Calculated properties

Within DD-PBE0 on HSE06 geometries, Mn on Ga's site next to interstitial Be in wurtzite GaN [P63mc] (charge +2, spin 2, about Cs symmetry, nucleus: Ga with 4 N at 1.92 to 1.95 Å, 3.24 Å from the atom with the most spin, mean of 2 alike) (remark: the isotropic part lacks core polarization) is found to have a ⁶⁹Ga isotropic hyperfine coupling of 16.4 MHz and a dipolar hyperfine coupling T(⁶⁹Ga) (A∥ = A_iso + 2T) of 1.14 MHz.